First-principles data

Crystal; Symmetry; Method; Result; experiment
Cr2AgK3O8; P-3m1; GGA-PBEsol; "density 3.483 g/cm³; mean distance to the nearest neighbour 1.917 Å; lattice constant a 5.791 Å; lattice constant c 7.503 Å; mean distance from the Ag site to its 6 nearest neighbours 2.337 Å"; -
TaHfVTe6; P3m1; PBE+D3(BJ); "density 8.409 g/cm³; mean distance to the nearest neighbour 2.782 Å; lattice constant a 3.717 Å; lattice constant c 19.41 Å; mean distance from the Te site to its 3 nearest neighbours 2.782 Å"; -
Mo2NbTi; P2/m; GGA-PBEsol; "density 8.717 g/cm³; mean distance to the nearest neighbour 2.702 Å; lattice constant a 2.792 Å; lattice constant b 4.379 Å; lattice constant c 5.254 Å; β of the conventional cell 99.42 °"; -
GaNaSe2; I4/mcm; GGA-PBEsol; "density 4.636 g/cm³; mean distance to the nearest neighbour 2.627 Å; lattice constant a 7.520 Å; lattice constant c 6.350 Å; mean distance from the Se site to its 2 nearest neighbours 2.445 Å"; -
B1-MoN; Fm-3m; GGA-PBEsol; "density 9.217 g/cm³; mean distance to the nearest neighbour 2.148 Å; lattice constant a 4.295 Å; shortest distance from Mo to another atom 2.148 Å"; "MoN (B1 (NaCl type), Fm-3m): a = 4.213 Å (film, epitaxial on MgO, X-ray diffraction); MoN (hexagonal): density 9.2 g/cm³ (298 K)"
SnCuCo; P63/mmc; GGA-PBEsol; "density 9.641 g/cm³; mean distance to the nearest neighbour 2.521 Å; lattice constant a 4.239 Å; lattice constant c 5.340 Å; mean distance from the Sn site to its 11 nearest neighbours 2.673 Å"; -
NbW3Si8; C2/m; GGA-PBEsol; "density 8.810 g/cm³; mean distance to the nearest neighbour 2.620 Å; lattice constant a 9.103 Å; lattice constant b 9.101 Å; lattice constant c 4.562 Å; β of the conventional cell 119.9 °"; -
ZrHfMg2O6; P4/mmm; GGA-PBEsol; "density 5.141 g/cm³; mean distance to the nearest neighbour 2.194 Å; lattice constant a 4.059 Å; lattice constant c 8.121 Å; mean distance from the Mg site to its 12 nearest neighbours 2.871 Å"; -